gaseous W(CO)3 / ωB97M-V//PBE0-D3(BJ) / ground-state multiplicity 1
gaseous CaBr⁻, anion of: calcium monobromide / ωB97M-V//ωB97X-D3(BJ) / ground-state spin multiplicity (2S + 1) 1
gaseous MoH4⁺, rearranged, cation of: molybdenum tetrahydride / ωB97M-V//ωB97X-D3(BJ) / ground-state spin multiplicity (2S + 1) 4
gaseous MoHF2⁻, anion of: difluorohydridomolybdenum / ωB97M-V//ωB97X-D3(BJ) / ground-state spin multiplicity (2S + 1) 5
gaseous Bi(SiH3)⁺, cation of: (silyl)bismuth / ωB97M-V//ωB97X-D3(BJ) / ground-state spin multiplicity (2S + 1) 2
gaseous RhFCl⁺, cation of: chlorofluororhodium / ωB97M-V//ωB97X-D3(BJ) (remark: a ground state's spin is unsure) / ground-state spin multiplicity (2S + 1) 3
gaseous NiH(acac), acac: acetylacetonate / ωB97M-V//ωB97X-D3(BJ) / spin multiplicity of the ground state 3
gaseous ZrF(NMe2)2⁻, anion of: bis(dimethylamido)fluorozirconium / ωB97M-V//ωB97X-D3(BJ) / ground-state spin multiplicity (2S + 1) 1
gaseous Ta(OEt)4⁺, cation of: tetraethoxotantalum / ωB97M-V//ωB97X-D3(BJ) / ground-state spin multiplicity (2S + 1) 1
gaseous MoCl(PMe3)2, name: chlorobis(trimethylphosphine)molybdenum / ωB97M-V//ωB97X-D3(BJ) / ground-state spin multiplicity (2S + 1) 4
gaseous Pt(acac)2, acac: acetylacetonato / ωB97M-V//PBE0-D3(BJ) / ground-state multiplicity 1
gaseous Ru(acac)(cod)⁺, cation of: (acetylacetonato)(1,5-cyclooctadiene)ruthenium / ωB97M-V//ωB97X-D3(BJ) / ground-state spin multiplicity (2S + 1) 3
gaseous Pd(OH)⁺, cation of: hydroxopalladium / ωB97M-V//ωB97X-D3(BJ) / ground-state spin multiplicity (2S + 1) 3
gaseous MoCl4(NMe2)⁻, anion of: tetrachloro(dimethylamido)molybdenum / ωB97M-V//ωB97X-D3(BJ) / ground-state spin multiplicity (2S + 1) 3
gaseous MoCp2H⁻, anion of: bis(cyclopentadienyl)hydridomolybdenum / ωB97M-V//ωB97X-D3(BJ) / ground-state spin multiplicity (2S + 1) 1
gaseous TiCpMe⁻, anion of: (cyclopentadienyl)(methyl)titanium / ωB97M-V//ωB97X-D3(BJ) (remark: a ground state's spin is unsure; more diffuse functions might bind the anion more) / ground-state spin multiplicity (2S + 1) 4
gaseous TiCpBr⁺, cation of: bromo(cyclopentadienyl)titanium / ωB97M-V//ωB97X-D3(BJ) / ground-state spin multiplicity (2S + 1) 2
gaseous Rh(cyclo[C(CHCH3)CHCHCHCH])(chd), chd: 1,3-cyclohexadiene / ωB97M-V//ωB97X-D3(BJ) / spin multiplicity of the ground state 2
gaseous ZrCl(NMe2)2⁻, anion of: chlorobis(dimethylamido)zirconium / ωB97M-V//ωB97X-D3(BJ) / ground-state spin multiplicity (2S + 1) 1
gaseous W(Si(OSiH3)3)Cl4 / ωB97M-V//ωB97X-D3(BJ) / spin multiplicity of the ground state 2
gaseous Mo(iPrCp)2H2⁻, anion of: dihydridobis(isopropylcyclopentadienyl)molybdenum / ωB97M-V//ωB97X-D3(BJ) (remark: the ion is at best metastable) / ground-state spin multiplicity (2S + 1) 2
gaseous SiCl / ωB97M-V//PBE0-D3(BJ) / ground-state multiplicity 2
gaseous Ru(PhEt)⁻, anion of: (ethylbenzene)ruthenium / ωB97M-V//ωB97X-D3(BJ) / ground-state spin multiplicity (2S + 1) 4
gaseous Ni(thd)2, thd: 2,2,6,6-tetramethyl-3,5-heptanedionato / ωB97M-V//PBE0-D3(BJ) (remark: spin-contaminated; a ground state's spin is unsure) / ground-state multiplicity 1
gaseous MoSCl2⁺, cation of: dichlorosulfidomolybdenum / ωB97M-V//ωB97X-D3(BJ) / ground-state spin multiplicity (2S + 1) 2
gaseous Ru(CO)4(thf), thf: tetrahydrofuran / ωB97M-V//PBE0-D3(BJ) / ground-state multiplicity 1
gaseous Ge(SiH3), name: (silyl)germanium / ωB97M-V//ωB97X-D3(BJ) / ground-state spin multiplicity (2S + 1) 2
gaseous RhF4, name: rhodium tetrafluoride / ωB97M-V//ωB97X-D3(BJ) / ground-state spin multiplicity (2S + 1) 4
gaseous Sn(tBu)⁻, anion of: (tert-butyl)tin / ωB97M-V//ωB97X-D3(BJ) / ground-state spin multiplicity (2S + 1) 3
gaseous ZrS, name: zirconium monosulfide / ωB97M-V//ωB97X-D3(BJ) (remark: a ground state's spin is unsure; spin-contaminated) / ground-state spin multiplicity (2S + 1) 1
gaseous WO(NMe2), name: (dimethylamido)oxotungsten / ωB97M-V//ωB97X-D3(BJ) / ground-state spin multiplicity (2S + 1) 4
gaseous MoF4Cl / ωB97M-V//PBE0-D3(BJ) / ground-state multiplicity 2